* reaction Rh(C2H4)2Cp(g) + 49/2 O3(g) → Rh(s) + 9 CO2(g) + 49/2 O2(g) + 13/2 H2O(g): rev-vdW-DF2 (remark: this method missed its lab check, putting depositions too far uphill) reaction energy (electronic) -84.12 eV, thermodynamic driving force as ΔG of reaction at 200 °C, each gas at 1 bar -93.58 eV, thermodynamic driving force as ΔG of reaction at 300 °C, each gas at 1 bar -95.66 eV, thermodynamic driving force as ΔG of reaction at 400 °C, each gas at 1 bar -97.68 eV
* a-Si$_{3}$N$_{4}$ with 4.3 NH$_{2}$/nm² and 4.3 NH/nm², C atom (bonded to 2 H and 2 C; one of 2 alike) of intact adsorbed BuNH2, coverage 0.86 per nm²: HSE06 ΔSCF on r²SCAN+rVV10 geometries (remark: not checked against measurements; one small patch, and a learned potential made the glass; the surface is metastable, as it has a lower form; a bond of the surface opens) core-level C 1s binding-energy shift (relative to C bonded to 2 H and 2 C in gaseous BuNH2, 1.52 and 1.52 Å from its heavy neighbours) -0.50 eV
* the reaction CH3C(O)C(CH)CH2* → CH2C(CH)C(CH2)O* + H* on Ru(10-11): rev-vdW-DF2 (remark: this method missed its lab check) transition-state energy relative to the adsorbed reactant 0.57 eV
* O-site F dopant in a-Ga$_{2}$O$_{3}$, at an O site originally bonded to Ga at 1.82 Å, Ga at 1.91 Å, Ga at 1.95 Å: HSE06 hybrid DFT (remark: a learned potential made the glass; not checked against measurements; one site in one model) incorporation energy of ½F$_{2}$ into the O vacancy (initial charge 0, final charge +1, Fermi energy at the CBM, negative if exothermic) -4.03 eV, incorporation energy of ½F$_{2}$ into the O vacancy (initial charge +2, final charge +1, Fermi energy at the CBM, negative if exothermic) -5.00 eV
* B3 AlAs, H interstitial (H$_{\mathrm{i}}$), charge -1, C2v symmetry, local vibrational mode: the 2nd highest of 4: r2SCAN meta-GGA (remark: the cell may be too small) deuterium isotopic shift Δν in the harmonic approximation (D substituted for the defect H) -294.8 cm^-1, H/D wavenumber ratio in the harmonic approximation on deuteration of the defect 1.403
* Hf(NEt2)4 adsorbed on Si(100)-(2×1), with one OH and one H on each dimer, and every OH on the same side of the row, coverage 0.42 per nm², intact: r²SCAN+rVV10 (remark: at best metastable, as a reacted form is lower in r2SCAN+rVV10) d$_{min}$(H···N) for O-H···N hydrogen bonds donated by the surface 1.65 Å, largest Hf-N bond length change, adsorbed minus free molecule 0.058 Å, largest change in C-C bond length on adsorption -0.015 Å, largest C-N bond length change, adsorbed minus free molecule 0.015 Å
* amorphous InGaZnO_x (In/Ga/Zn molar ratio 1/1/2), Zn atom (bonded to 4 O; 3.96 Å from the defect) at an O vacancy holding two H (charge +2; as one H on metal and a hydroxyl; the missing O was bonded to 3 In and 1 Zn; nearest metals Zn at 1.9 Å, In at 2.0 Å, In at 2.3 Å, In at 2.9 Å and Zn at 3.7 Å): LAK on r²SCAN geometries (remark: such values missed their lab check; a learned potential made the glass) electric quadrupole interaction constant C_Q(⁶⁷Zn) 25.9 MHz
* freestanding (111)-oriented cubic Fm-3m HfO$_{2}$ thin film with a thickness of 5 cation layers, at -3% biaxial strain, bare, held to its symmetry: r²SCAN+rVV10 (remark: not checked against measurements; keeps its phase only while its symmetry is held; the k-mesh can miss a band edge) mean IE of the two faces 7.54 eV, mean electron affinity of the two faces 2.94 eV, calculated electronic band gap (counting any surface states) 4.6 eV
* CN-covered Si-terminated Mo$_{3}$Si(110), 1.35 nm² cell: rev-vdW-DF2 (remark: the surface itself rearranges; at best metastable in rev-vdW-DF2) work function Φ at 11.8 nm⁻² 8.14 eV, mean net charge per adsorbate from Bader analysis, coverage 11.8 per nm² -0.94 e, work function Φ at 12.6 nm⁻² 8.01 eV, mean net charge per adsorbate from Bader analysis, coverage 12.6 per nm² -1.02 e, work function Φ at 14.8 nm⁻² 8.73 eV, mean net charge per adsorbate from Bader analysis, coverage 14.8 per nm² -0.95 e
* OCHC(O)O(ads) → CHC(O)O(ads) + O(ads) on the Cu(111) surface: harmonic transition-state theory on optB88-vdW//rev-vdW-DF2 (remark: the same calculation in rev-vdW-DF2 missed its lab check on barriers) log₁₀ of the forward rate constant k$_{f}$ (s⁻¹) at 200 °C -7.2, log₁₀ of the forward rate constant k$_{f}$ (s⁻¹) at 300 °C -3.9, log₁₀ of the forward rate constant k$_{f}$ (s⁻¹) at 400 °C -1.6, base-10 logarithm of the per-site reverse rate constant in s⁻¹ at 300 °C and unit coverages 5.8
* ZrBr$_{2}$ (R$\bar{3}$): rev-vdW-DF2 (remark: has imaginary modes; open d shells are described poorly without a U) ω$_{max}$ (no LO–TO splitting) 237 cm^-1, zero-point vibrational energy (ZPVE) 0.023 eV per atom, molar vibrational entropy at 298 K (per mole of formula units) 124.7 J/(mol K)
* the aqueous cleavage of the Si-N bond of Si(NHSiH3)(NH2)2-NHSiH3 (a cluster model of silicon nitride) by HF with H3O⁺, 3 further explicit waters, etchant at 1 mol/L, its parts already together, associative path: ωB97M-V/C-PCM//B3LYP-D4 (remark: this method missed its lab check; the change with temperature is unreliable; probably overstates the barrier, as another protonated group would leave first; ωB97M-V's Si-N barriers are far below those from measured etch rates) log₁₀(k$_{TST}$/s⁻¹) per bond (80 °C, [preassociated etchant] = 1 M) 3.5
* perfect crystal of bcc Mo, pulled normal to (310) at 0 K with the lateral lattice held and no shear, in its smallest cell, which allows no slip: r2SCAN meta-GGA mean lateral stress (at the highest normal stress, tension positive) 31.3 GPa
* bulk InF3 (R-3c), etch reaction InF3(s) + H2(g) → InHF2(g) + HF(g): ωB97M-V//r²SCAN+rVV10 (remark: only r2SCAN+rVV10 has a lab check's verdict) ΔE$_{overall}$ per atom removed 3.48 eV
* isolated system of one neutral hydrogen atom and one neutral barium atom, lowest electronic state found, spin-unrestricted: scalar-relativistic ωB97M-V (remark: unlike r2SCAN's) number of unpaired electrons (n$_{α}$ − n$_{β}$) at r = 0.05 Å 1, number of unpaired electrons (n$_{α}$ − n$_{β}$) at r = 0.07 Å 1
* LiNbO3 (R3c), LiNbO3-type structure, in compression along [2-1-10], other stresses relaxed: r2SCAN meta-GGA transverse strain ε$_{⊥}$ orthogonal to [01$\bar{1}$0] and the load under an applied compressive strain of 0.8% 0.2 %, transverse strain ε$_{⊥}$ orthogonal to [01$\bar{1}$0] and the load under an applied compressive strain of 2% 0.5 %, transverse strain ε$_{⊥}$ orthogonal to [01$\bar{1}$0] and the load under an applied compressive strain of 4% 1.0 %, transverse strain ε$_{⊥}$ orthogonal to [01$\bar{1}$0] and the load under an applied compressive strain of 6% 1.5 %, transverse strain ε$_{⊥}$ orthogonal to [01$\bar{1}$0] and the load under an applied compressive strain of 8% 2.1 %, transverse strain ε$_{⊥}$ orthogonal to [01$\bar{1}$0] and the load under an applied compressive strain of 10% 2.6 %
* a-InGaZnO$_{4}$ (low density, 5.24 g/cc), O atom (bonded to 1 In, 1 Ga and 1 Zn at 1.86 to 2.11 Å), defect-free, quenched sample 1: HSE06 on r²SCAN geometries (remark: such values missed their lab check; a learned potential made the glass) ¹⁷O quadrupole coupling constant (C_Q) 5.00 MHz
* monoclinic ZrO$_{2}$, O-site C (C$_{\mathrm{O}}$), charge -2, at a 4-fold site of O, C1 symmetry: HSE06 at r²SCAN's lattice mean separation of the defect's carbon atom from 4 neighbouring zirconium atoms 2.135 Å
* the product complex of the gas-phase oxygen transfer RuOF4 + CO → RuF4 + CO2, singlet: PW6B95-D3(BJ)//ωB97X-D3(BJ) (remark: not checked against measurements) H$_{rel}$ (298 K, separated reactants as zero) -211.5 kJ mol⁻¹
* the gas-phase dissociation SnFCl2 → SnFCl + Cl: r²SCAN-D4//ωB97X-D3(BJ) (remark: not checked against measurements) dissociation energy at 0 K 1.91 eV
* reaction Co(EtCp)* + H* → Co* + EtCpH* on Co(0001), EtCpH: 1-ethylcyclopentadiene: harmonic transition-state theory on r²SCAN+rVV10//rev-vdW-DF2 (remark: the same calculation in rev-vdW-DF2 missed its lab check on barriers; only an estimate, as no saddle converged) log₁₀(k$_{1}$/s⁻¹), forward step, per site with θ = 1 for each adsorbed reactant, T = 200 °C -12.3, log₁₀(k$_{1}$/s⁻¹), forward step, per site with θ = 1 for each adsorbed reactant, T = 300 °C -8.1, log₁₀(k$_{1}$/s⁻¹), forward step, per site with θ = 1 for each adsorbed reactant, T = 400 °C -5.0, base-10 logarithm of the per-site reverse rate constant in s⁻¹ at 300 °C and unit coverages -0.2
* Si$_{32}$C$_{16}$O$_{48}$H$_{32}$ model of organosilicate glass (SiCOH) in which one bridge in four is CH$_{2}$, one NH3 molecule, at one cell's bottleneck, centred 1.67 Å from the nearest atom of the undisturbed glass, closest contact H to O 2.08 Å: transition-state theory on r²SCAN+rVV10 (remark: not checked against measurements; the glass is a bond-switching model; may hold only below about 10^4 Pa; uncertain by an order of magnitude or more; a real film may be far more permeable) log₁₀ gas permeability in mol·m/(m²·s·Pa), that cell, dilute limit, 25 °C -16.4
* AlHI$_{2}$ on the mixed aluminum/iridium-terminated IrAl (110) surface: RPBE//rev-vdW-DF2 (remark: the same calculation in rev-vdW-DF2 missed its lab check on binding energies; a bond is so stretched that an adsorbate may be little more than its pieces; some starts fell apart, so it may be short-lived) ΔG of adsorption at 200 °C and a pressure of 10 Pa, harmonic adsorbate model -1.04 eV, ΔG of adsorption at 300 °C and a pressure of 10 Pa, harmonic adsorbate model -0.78 eV, ΔG of adsorption at 400 °C and a pressure of 10 Pa, harmonic adsorbate model -0.51 eV
* reaction Ru(EtCp)* + H* → Ru* + EtCpH* on Ru/Si-terminated CsCl-type RuSi(110), EtCpH: 1-ethylcyclopentadiene: r²SCAN+rVV10//rev-vdW-DF2 (remark: the same calculation in rev-vdW-DF2 missed its lab check; the saddle has no imaginary mode on a rigid slab; close to its periodic image, so may depend on the cell's size; the saddle is only one stage's, and another may be higher; the barrier may be too low, as DFT didn't follow the whole path; DFT didn't follow the whole path) transition-state energy relative to the separately adsorbed reactants 2.73 eV
* 4H-SiC (P63mc), Fe on Si's site, on the 2b site with 4 C neighbours at a mean 1.89 Å: r2SCAN meta-GGA (remark: this charge state isn't settled) distance between Fe and its nearest neighbor C in the +1 charge state 1.88 Å, iron displacement from the lattice site in the +1 charge state 0.02 Å, distance between Fe and its nearest neighbor C in the 0 charge state 1.89 Å, iron displacement from the lattice site in the 0 charge state 0.01 Å
* gaseous V(SH)2, name: bis(sulfanyl)vanadium: ωB97X-D3(BJ) zero-point energy E$_{ZP}$ 0.460 eV, lowest harmonic vibrational frequency 26 cm^-1, maximum harmonic vibrational wavenumber 2711 cm^-1
* titanium adatom on free-standing single-layer 1T-ZrSe$_{2}$: rev-vdW-DF2 (remark: such values missed their lab check) double donor level (2+/+) above E$_{v}$ 0.04 eV, double donor level (2+/+) below E$_{c}$ 0.41 eV, vacuum-referenced (+2/+1) charge transition level -5.72 eV, donor level (+/0) above E$_{v}$ 0.23 eV, donor level (+/0) below E$_{c}$ 0.23 eV, vacuum-referenced (+1/0) charge transition level -5.53 eV
* gaseous PO(OMe)2⁺, singlet, cation of: dimethoxooxophosphorus: ωB97X-D3(BJ) zero-point energy E$_{ZP}$ 2.499 eV
* tetragonal PbTiO$_{3}$, Ti-site Cr (Cr$_{\mathrm{Ti}}$): r²SCAN with HSE06 band edges (remark: such peaks were too low in GaN; this method missed its lab check on levels) luminescence band maximum for radiative capture of an electron by the defect with charge 0 0.71 eV
* BCl adsorbed on W(110): r²SCAN+rVV10//rev-vdW-DF2 (remark: the same calculation in rev-vdW-DF2 missed its lab check) E$_{form}$ (ref. BH$_{3}$(g), HCl(g), H$_{2}$(g)) -2.80 eV
* AlN (wurtzite), Mg content 8.33% and Ti content 8.33% of cation sites, stress-free, one quasi-random Al40Mg4Ti4N48 cell: r2SCAN meta-GGA (remark: not checked against measurements) unit-cell parameter a 3.151 Å, c-axis lattice constant 4.987 Å
* rutile MgF2 (P42/mnm), Ni on Mg's site: HSE06 hybrid DFT (remark: this charge state isn't settled) distance between Ni and its nearest neighbor F in the +1 charge state 1.87 Å, nickel displacement from the lattice site in the +1 charge state 0.00 Å, distance between Ni and its nearest neighbor F in the -1 charge state 2.05 Å, nickel displacement from the lattice site in the -1 charge state 0.00 Å